Task: estimate the PBE result for GaVRu2 [Cmcm, No. 63].
Answer: spin polarization of the current (negative for minority spin) 0.0 %

Task: estimate the r2SCAN result for NiAs-type RhBi [P63/mmc].
Answer: spin polarization of the current (negative for minority spin) 0.0 %, smallest unscreened plasma frequency for any polarisation direction 5.70 eV, largest principal plasma frequency 6.71 eV, bulk resistivity times mean free path, ρ0λ 9.4 10⁻¹⁶ Ω m², resistivity–mean free path product along the most favorable axis 8.5 10⁻¹⁶ Ω m² and resistivity scaling figure of merit ρ0 × λ (worst axis) 11.7 10⁻¹⁶ Ω m²

Task: estimate the r2SCAN result for TlZrN2 [P63/mmc].
Answer: spin polarization of the current (negative for minority spin) 0.0 %

Q: What does r2SCAN+rVV10 give for La2Os2I [P63/mmc]?
A: The spin polarization of the current (negative for minority spin) is 0.0 %, the √⟨v_F²⟩ is 2.00 10⁵ m/s, the smallest unscreened plasma frequency for any polarisation direction is 1.35 eV, the bulk resistivity times mean free path, ρ0λ is 22.8 10⁻¹⁶ Ω m², the resistivity–mean free path product along the most favorable axis is 18.2 10⁻¹⁶ Ω m² and the resistivity scaling figure of merit ρ0 × λ (worst axis) is 45.8 10⁻¹⁶ Ω m².

Q: What does r2SCAN+rVV10 give for Nb3ScC4 [P4/mmm, No. 123]?
A: The spin polarization of the current (negative for minority spin) is 0.0 %, the √⟨v_F²⟩ is 6.58 10⁵ m/s, the smallest unscreened plasma frequency for any polarisation direction is 3.84 eV, the bulk resistivity times mean free path, ρ0λ is 13.2 10⁻¹⁶ Ω m², the resistivity–mean free path product along the most favorable axis is 10.9 10⁻¹⁶ Ω m² and the resistivity scaling figure of merit ρ0 × λ (worst axis) is 22.3 10⁻¹⁶ Ω m².

Task: estimate the r2SCAN+rVV10 result for ZnLi6Si3 [P-6m2, No. 187].
Answer: spin polarization of the current (negative for minority spin) 0.0 %, √⟨v_F²⟩ 8.16 10⁵ m/s, smallest unscreened plasma frequency for any polarisation direction 1.01 eV, bulk resistivity times mean free path, ρ0λ 36.7 10⁻¹⁶ Ω m², resistivity–mean free path product along the most favorable axis 25.2 10⁻¹⁶ Ω m² and resistivity scaling figure of merit ρ0 × λ (worst axis) 408.0 10⁻¹⁶ Ω m²

Task: estimate the r2SCAN result for Zr2Sc3Si3 [P63/mcm, No. 193].
Answer: spin polarization of the current (negative for minority spin) 0.0 %, smallest unscreened plasma frequency for any polarisation direction 2.50 eV, largest principal plasma frequency 3.26 eV, bulk resistivity times mean free path, ρ0λ 18.4 10⁻¹⁶ Ω m², resistivity–mean free path product along the most favorable axis 13.8 10⁻¹⁶ Ω m² and resistivity scaling figure of merit ρ0 × λ (worst axis) 22.1 10⁻¹⁶ Ω m²

Q: What does r2SCAN give for HfLi2H4 [R-3m, No. 166]?
A: The spin polarization of the current (negative for minority spin) is 0.0 %.

Task: estimate the r2SCAN result for Tc4BaP2 [Cmmm, No. 65].
Answer: spin polarization of the current (negative for minority spin) 0.0 %

Task: estimate the r2SCAN+rVV10 result for CaPtGe2 [Cmcm].
Answer: spin polarization of the current (negative for minority spin) 0.0 %, √⟨v_F²⟩ 5.76 10⁵ m/s, smallest unscreened plasma frequency for any polarisation direction 2.93 eV, bulk resistivity times mean free path, ρ0λ 22.2 10⁻¹⁶ Ω m², resistivity–mean free path product along the most favorable axis 15.8 10⁻¹⁶ Ω m² and resistivity scaling figure of merit ρ0 × λ (worst axis) 30.3 10⁻¹⁶ Ω m²

Q: What does r2SCAN+rVV10 give for In3Hf2C [P-3m1, No. 164]?
A: The spin polarization of the current (negative for minority spin) is 0.0 %, the √⟨v_F²⟩ is 9.76 10⁵ m/s, the smallest unscreened plasma frequency for any polarisation direction is 2.05 eV, the bulk resistivity times mean free path, ρ0λ is 16.1 10⁻¹⁶ Ω m², the resistivity–mean free path product along the most favorable axis is 11.3 10⁻¹⁶ Ω m² and the resistivity scaling figure of merit ρ0 × λ (worst axis) is 102.5 10⁻¹⁶ Ω m².

Task: estimate the r2SCAN result for Zr3Sc7Si6 [P-62m, No. 189].
Answer: spin polarization of the current (negative for minority spin) 0.0 %, smallest unscreened plasma frequency for any polarisation direction 1.07 eV, largest principal plasma frequency 1.63 eV, bulk resistivity times mean free path, ρ0λ 53.1 10⁻¹⁶ Ω m², resistivity–mean free path product along the most favorable axis 36.7 10⁻¹⁶ Ω m² and resistivity scaling figure of merit ρ0 × λ (worst axis) 68.4 10⁻¹⁶ Ω m²

Q: What does r2SCAN give for In4CsAs2 [I4/mmm, No. 139]?
A: The spin polarization of the current (negative for minority spin) is 0.0 %.

Task: estimate the r2SCAN+rVV10 result for Ru4Y8N3 [P4/mmm, No. 123].
Answer: spin polarization of the current (negative for minority spin) 0.0 %, √⟨v_F²⟩ 5.01 10⁵ m/s, smallest unscreened plasma frequency for any polarisation direction 1.02 eV, bulk resistivity times mean free path, ρ0λ 17.3 10⁻¹⁶ Ω m², resistivity–mean free path product along the most favorable axis 11.9 10⁻¹⁶ Ω m² and resistivity scaling figure of merit ρ0 × λ (worst axis) 183.0 10⁻¹⁶ Ω m²

Q: What does r2SCAN+rVV10 give for Sr3Tl2H2 [I4/mmm]?
A: The spin polarization of the current (negative for minority spin) is 0.0 %, the √⟨v_F²⟩ is 8.62 10⁵ m/s, the smallest unscreened plasma frequency for any polarisation direction is 1.65 eV, the bulk resistivity times mean free path, ρ0λ is 21.7 10⁻¹⁶ Ω m², the resistivity–mean free path product along the most favorable axis is 15.4 10⁻¹⁶ Ω m² and the resistivity scaling figure of merit ρ0 × λ (worst axis) is 118.7 10⁻¹⁶ Ω m².

Q: What does r2SCAN give for ReNb2Ti [Fm-3m, No. 225]?
A: The spin polarization of the current (negative for minority spin) is 0.0 %, the smallest unscreened plasma frequency for any polarisation direction is 7.32 eV, the largest principal plasma frequency is 7.32 eV, the bulk resistivity times mean free path, ρ0λ is 5.4 10⁻¹⁶ Ω m², the resistivity–mean free path product along the most favorable axis is 5.4 10⁻¹⁶ Ω m² and the resistivity scaling figure of merit ρ0 × λ (worst axis) is 5.4 10⁻¹⁶ Ω m².

Task: estimate the r2SCAN result for Mo6NaS8 [P-1, No. 2].
Answer: spin polarization of the current (negative for minority spin) 0.0 %, smallest unscreened plasma frequency for any polarisation direction 0.88 eV, largest principal plasma frequency 1.68 eV, bulk resistivity times mean free path, ρ0λ 55.7 10⁻¹⁶ Ω m², resistivity–mean free path product along the most favorable axis 35.4 10⁻¹⁶ Ω m² and resistivity scaling figure of merit ρ0 × λ (worst axis) 98.4 10⁻¹⁶ Ω m²

Q: What does r2SCAN give for Sn4NiSr [Cmcm, No. 63]?
A: The spin polarization of the current (negative for minority spin) is 0.0 %, the smallest unscreened plasma frequency for any polarisation direction is 4.47 eV, the largest principal plasma frequency is 4.88 eV, the bulk resistivity times mean free path, ρ0λ is 15.4 10⁻¹⁶ Ω m², the resistivity–mean free path product along the most favorable axis is 14.3 10⁻¹⁶ Ω m² and the resistivity scaling figure of merit ρ0 × λ (worst axis) is 16.3 10⁻¹⁶ Ω m².

Task: estimate the r2SCAN result for Au3Pt3La8 [R32, No. 155].
Answer: spin polarization of the current (negative for minority spin) 0.0 %, smallest unscreened plasma frequency for any polarisation direction 1.77 eV, largest principal plasma frequency 2.11 eV, bulk resistivity times mean free path, ρ0λ 28.9 10⁻¹⁶ Ω m², resistivity–mean free path product along the most favorable axis 24.3 10⁻¹⁶ Ω m² and resistivity scaling figure of merit ρ0 × λ (worst axis) 31.9 10⁻¹⁶ Ω m²

Q: What does r2SCAN+rVV10 give for Sr5Tl4I2 [I4/mmm]?
A: The spin polarization of the current (negative for minority spin) is 0.0 %, the √⟨v_F²⟩ is 8.59 10⁵ m/s, the smallest unscreened plasma frequency for any polarisation direction is 0.26 eV, the bulk resistivity times mean free path, ρ0λ is 27.2 10⁻¹⁶ Ω m², the resistivity–mean free path product along the most favorable axis is 18.2 10⁻¹⁶ Ω m² and the largest principal plasma frequency is 4.90 eV.

Task: estimate the r2SCAN+rVV10 result for Mo2BaAs2 [P-6m2, No. 187].
Answer: spin polarization of the current (negative for minority spin) 0.0 %, √⟨v_F²⟩ 2.47 10⁵ m/s, smallest unscreened plasma frequency for any polarisation direction 0.60 eV, bulk resistivity times mean free path, ρ0λ 55.0 10⁻¹⁶ Ω m², resistivity–mean free path product along the most favorable axis 20.7 10⁻¹⁶ Ω m² and resistivity scaling figure of merit ρ0 × λ (worst axis) 317.2 10⁻¹⁶ Ω m²

Q: What does r2SCAN+rVV10 give for Co2KSe2Br2 [Immm, No. 71]?
A: The spin polarization of the current (negative for minority spin) is 0.0 %.

Task: estimate the r2SCAN+rVV10 result for LuCo3B2 [P6/mmm].
Answer: spin polarization of the current (negative for minority spin) 21 %, √⟨v_F²⟩ 3.78 10⁵ m/s, smallest unscreened plasma frequency for any polarisation direction 2.70 eV, bulk resistivity times mean free path, ρ0λ 16.4 10⁻¹⁶ Ω m², resistivity–mean free path product along the most favorable axis 9.7 10⁻¹⁶ Ω m² and resistivity scaling figure of merit ρ0 × λ (worst axis) 25.1 10⁻¹⁶ Ω m²

Task: estimate the r2SCAN result for Tc4LuP2 [Cmmm, No. 65].
Answer: spin polarization of the current (negative for minority spin) 0.0 %

Task: estimate the r2SCAN result for D022 Ni3Ta [I4/mmm, No. 139].
Answer: spin polarization of the current (negative for minority spin) 0.0 %, smallest unscreened plasma frequency for any polarisation direction 4.04 eV, largest principal plasma frequency 4.49 eV, bulk resistivity times mean free path, ρ0λ 13.4 10⁻¹⁶ Ω m², resistivity–mean free path product along the most favorable axis 12.8 10⁻¹⁶ Ω m² and resistivity scaling figure of merit ρ0 × λ (worst axis) 14.7 10⁻¹⁶ Ω m²

Q: What does PBE give for SnGaSr [P63mc, No. 186]?
A: The spin polarization of the current (negative for minority spin) is 0.0 %.

Q: What does r2SCAN give for Th5Ge3 [P63/mcm, No. 193]?
A: The spin polarization of the current (negative for minority spin) is 0.0 %, the smallest unscreened plasma frequency for any polarisation direction is 2.44 eV, the largest principal plasma frequency is 3.60 eV, the bulk resistivity times mean free path, ρ0λ is 25.8 10⁻¹⁶ Ω m², the resistivity–mean free path product along the most favorable axis is 17.0 10⁻¹⁶ Ω m² and the resistivity scaling figure of merit ρ0 × λ (worst axis) is 34.9 10⁻¹⁶ Ω m².

Task: estimate the r2SCAN+rVV10 result for Sn2BaGe4 [Cmcm, No. 63].
Answer: spin polarization of the current (negative for minority spin) 0.0 %, √⟨v_F²⟩ 7.01 10⁵ m/s, smallest unscreened plasma frequency for any polarisation direction 1.62 eV, bulk resistivity times mean free path, ρ0λ 25.3 10⁻¹⁶ Ω m², resistivity–mean free path product along the most favorable axis 11.4 10⁻¹⁶ Ω m² and resistivity scaling figure of merit ρ0 × λ (worst axis) 97.1 10⁻¹⁶ Ω m²

Task: estimate the r2SCAN result for Rh2BaB2 [I4/mmm, No. 139].
Answer: spin polarization of the current (negative for minority spin) 0.0 %

Task: estimate the r2SCAN+rVV10 result for In2Ca4N [I41/amd, No. 141].
Answer: spin polarization of the current (negative for minority spin) 0.0 %, √⟨v_F²⟩ 4.59 10⁵ m/s, smallest unscreened plasma frequency for any polarisation direction 1.50 eV, bulk resistivity times mean free path, ρ0λ 36.9 10⁻¹⁶ Ω m², resistivity–mean free path product along the most favorable axis 27.5 10⁻¹⁶ Ω m² and resistivity scaling figure of merit ρ0 × λ (worst axis) 118.0 10⁻¹⁶ Ω m²

Q: What does r2SCAN+rVV10 give for CdGa6Al [Pm]?
A: The spin polarization of the current (negative for minority spin) is 0.0 %, the √⟨v_F²⟩ is 8.43 10⁵ m/s, the smallest unscreened plasma frequency for any polarisation direction is 2.67 eV, the bulk resistivity times mean free path, ρ0λ is 20.9 10⁻¹⁶ Ω m², the resistivity–mean free path product along the most favorable axis is 11.0 10⁻¹⁶ Ω m² and the resistivity scaling figure of merit ρ0 × λ (worst axis) is 49.8 10⁻¹⁶ Ω m².

Q: What does r2SCAN give for Au5K [P6/mmm, No. 191]?
A: The spin polarization of the current (negative for minority spin) is 0.0 %, the smallest unscreened plasma frequency for any polarisation direction is 4.98 eV, the largest principal plasma frequency is 6.67 eV, the bulk resistivity times mean free path, ρ0λ is 17.4 10⁻¹⁶ Ω m², the resistivity–mean free path product along the most favorable axis is 12.7 10⁻¹⁶ Ω m² and the resistivity scaling figure of merit ρ0 × λ (worst axis) is 21.5 10⁻¹⁶ Ω m².